First-principles data

r2SCAN+rVV10 gives a free-standing (010) film of 2 cation layers cut from polar orthorhombic (Pca21) Hf0.5Zr0.5O2 (polar axis c, Hf and Zr in alternate planes, bare) (remark: not checked against measurements; the film left that phase as it relaxed, and what it became depends on the search) a slab energy in excess of the bulk crystal divided by the total area of both surfaces of 1.962 J/m^2, a relative energy ΔE referenced to monoclinic P21/c bulk of 1665.4 meV per cation and an absolute difference in E_vac between the top and bottom surfaces of 0.00 eV.

one-shot HSE06 on r2SCAN+rVV10 orbitals and geometries gives a slab model of the orthorhombic Pca21 HfO₂ (101) surface (free-standing, 8 cation layers) (polar axis along c, 3 HF adsorbed on each surface per 36 Å² cell) (remark: not checked against measurements; includes the effect of the field from its faces' net charge; it may have no barrier to the lower form; only metastable) a slab energy in excess of the bulk crystal and free HF at 0 K, divided by the total area of both surfaces of -0.471 J/m^2, an E_form from bulk monoclinic P21/c and free molecular HF at 0 K of -61.8 meV per cation and an average adsorption energy E_ads per HF molecule, referenced to the clean slab (negative if favourable) of -1.819 eV.

PBEsol on r2SCAN+rVV10 geometries gives a slab model of the orthorhombic Pbcn ZrO₂ (001) surface (free-standing, 4 cation layers) (indices in the a, b, c = 5.0, 5.6, 5.2 Å setting, adsorbate-free) (remark: not checked against measurements; the Pbcn crystal isn't quite a minimum; the film left that phase as it relaxed, and what it became depends on the search) a slab energy in excess of the bulk crystal divided by the total area of both surfaces of 1.320 J/m^2, a relative energy ΔE referenced to monoclinic P21/c bulk of 740.9 meV per cation and an absolute difference in E_vac between the top and bottom surfaces of 0.00 eV.